## H adatoms on the Si-terminated (011) surface of MnP-type RhSi (axes b < a < c), surface cell area 1.58 nm²
rev-vdW-DF2 results
surface work function at 12.6 adsorbates/nm²: 5.13 eV
mean atoms-in-molecules (Bader) net charge per adsorbate at 12.6 per square nanometre: -0.30 e
surface work function at 15.2 adsorbates/nm²: 5.16 eV
mean atoms-in-molecules (Bader) net charge per adsorbate at 15.2 per square nanometre: -0.26 e
surface work function at 17.7 adsorbates/nm²: 4.93 eV
mean atoms-in-molecules (Bader) net charge per adsorbate at 17.7 per square nanometre: -0.25 e